First-principles data

tetragonal BaCuP (I4₁md) by HSE => calculated E_gap 0.93 eV
Mo4AlC2As (P-6m2) by GGA-PBEsol => DOS within ~0.2 eV of EF 0.644 states/eV per atom, arithmetic mean of the Voigt and Reuss shear moduli 83.14 GPa, Young's modulus E in the Hill approximation 220.3 GPa, elastic stiffness c11 327.4 GPa, elastic stiffness c12 100.7 GPa, elastic stiffness c13 172.2 GPa
cubic Hf₃Sn (Pm3̄m), constrained to the Ti₃Sn lattice by PBEsol+SOC => DOS within ~0.2 eV of EF 0.962 states/eV per atom, average electron speed at the Fermi level 3.701 10⁵ m/s
KPbIrH6 (P3m1) by r²SCAN => mean atomic volume 13.2 Å3/atom
hexagonal ordered CaSe₀.₅Te₀.₅ (P6̄m2) by HSE => calculated E_gap 3.13 eV
HfRuIr6 (P4/mmm) by SCAN => formation energy -0.44 eV per atom
triclinic Na₂HgSnSeS₃ (P1) by SevenNet-0 (machine-learned potential) => arithmetic mean of the Voigt and Reuss shear moduli 6.40 GPa, Young's modulus E in the Hill approximation 17.77 GPa, maximum zone-centre vibrational frequency of the computational cell 317.9 cm-1, enthalpy of mixing ΔH_mix from the I4̄ end members Na₂HgSnSe₄ and Na₂HgSnS₄ 0.418 meV atom⁻¹, Hill-averaged Poisson ratio 0.388, polycrystalline longitudinal sound velocity 3.000 km/s
Al5As4Sb (I-4m2), -0.5% uniaxial strain along [001] by PET-OMat-S+D3(BJ) (machine-learned potential) => direction-averaged lattice contribution to the thermal conductivity at room temperature 31.99 W m-1 K-1, lattice contribution to the thermal conductivity normal to the c axis at room temperature 38.23 W m-1 K-1, average κL at room temperature (isotopically pure) 32.19 W m-1 K-1
trigonal TiSi₄C₅ (P3m1) by r²SCAN (remark: doubtful) => hole effective mass (harmonic mean over directions) 0.928 m_e
orthorhombic Ti₃WO₈ (Immm) by r²SCAN+D3(BJ)-ATM => magnetization M 0.16 μB per atom
monoclinic HgNO₂ (mercurous nitrite) (P2₁/c), at 6 GPa by PET-MAD-S 1.6+D3(BJ) (machine-learned potential) => mean atomic volume 12.7 Å3/atom
rhombohedral AuCoO₂ (R3̄m) by r²SCAN => arithmetic mean of the Voigt and Reuss shear moduli 74.55 GPa, Young's modulus E in the Hill approximation 200.4 GPa, elastic stiffness c11 333.8 GPa, elastic stiffness c12 123.2 GPa, elastic stiffness c13 145.2 GPa
TaNi2B2 (I4/mmm), on the lattice of HfNi2B2 by HSE => calculated E_gap 0.00 eV
rhombohedral ScCuSe₂ (R3̄m) by N12 => lowest Γ-point phonon frequency excluding acoustic modes (imaginary reported as negative) 54.36 cm-1
rhombohedral Na₄BaP₂ (R3̄m) by PET-OMat-S+D3(BJ) (machine-learned potential) => formation energy -0.56 eV per atom
rhombohedral MgCaO₂ (R3̄m) by EV93 => mean electronic dielectric constant ε∞ 3.486, polarization-averaged long-wavelength refractive index 1.867, birefringence n∥ − n⊥ relative to the optic axis -0.002
monoclinic SrCaAu₂Zn₂ (C2/m) by r²SCAN => DOS within ~0.4 eV of EF 0.525 states/eV per atom, maximum zone-centre vibrational frequency of the computational cell 193.4 cm-1
Bi2PbSnO6 (R-3) by GGA-PBEsol => mean atomic volume 16.2 Å3/atom
orthorhombic Pb₄Se₂STe (Cmmm) by r²SCAN (remark: without LO-TO splitting) => highest-frequency Γ mode without LO–TO splitting 166 cm-1
monoclinic Lu₄S₂TeSeH₄ (C2/m) by GGA-PBEsol => transverse sound velocity vt of the polycrystalline aggregate 2.898 km/s, Debye temperature from elastic wave velocities 385.7 K
Ge3Si (R3m), +2% biaxial strain in the (0001) plane by evGW0@r²SCAN => calculated E_gap 0.64 eV
monoclinic NbMoSi₄ (C2/m), at 1.5 GPa by r²SCAN+D3(BJ) => DOS within ~0.2 eV of EF 0.260 states/eV per atom
tetragonal WMo₂ (P4/mmm) by HSE => DOS within ~0.2 eV of EF 0.383 states/eV per atom
HgZn2CdSSe3 (Cm), +0.75% biaxial strain in the (001) plane by PET-OMat-S (machine-learned potential) => mean atomic volume 26.0 Å3/atom
orthorhombic Hf₂CuNi (Amm2) by r²SCAN+rVV10 => DOS within ~0.2 eV of EF 0.886 states/eV per atom, average electron speed at the Fermi level 2.393 10⁵ m/s
AlTaO4 (C2/m), on the lattice of GaTaO4 by r²SCAN => lowest Γ-point phonon frequency excluding acoustic modes (imaginary reported as negative) 97.63 cm-1, mean electronic dielectric constant ε∞ 3.647, polarization-averaged long-wavelength refractive index 1.910
tetragonal TiZn₂Al (P4/mmm) by GGA-PBEsol => mean atomic volume 14.5 Å3/atom
Ga2B2AsP3 (Pm) by SevenNet-l3i5 (machine-learned potential) => Debye temperature from elastic wave velocities 466.4 K
cubic K₃TlF₄ (Pm3̄m) by GGA-PBEsol => mean atomic volume 19.4 Å3/atom
rhombohedral ZrTi₂VN₄ (R3m) by rSCAN => calculated E_gap 0.00 eV
CoPd3 (P4/mmm), -2% biaxial strain in the (001) plane by CHGNet 0.3.0 (machine-learned potential) (remark: without LO-TO splitting) => highest-frequency Γ mode without LO–TO splitting 157 cm-1
V2MoS5Te (P3m1) by rVV10 => lowest Γ-point phonon frequency excluding acoustic modes (imaginary reported as negative) 19.85 cm-1